crystal & space group & method & result & experimental value \\
\hline
ZrIrBi & #216 & PBEsol, fully quasi-harmonic & full-QHA α$_{V}$/3 at 300 K (PBEsol) 7.5 10⁻⁶/K & - \\
orthorhombic OsB$_{2}$ & - & r2SCAN meta-GGA & density 12.82 g/cm³; energy above the lowest-energy combination of other phases -4 meV atom⁻¹; atomization energy per atom 7.07 eV atom⁻¹; density of states at the Fermi level 0.18 per eV per atom & density = 12.828 g/cm³ (X-ray) \\
YCuS$_{2}$ & #156 & r2SCAN meta-GGA & ΔH$_{f}$ -1.6 eV atom⁻¹ & - \\
TaNb$_{2}$Te$_{4}$ & #11 & r²SCAN+rVV10 & ΔH$_{f}$ -0.5 eV atom⁻¹ & - \\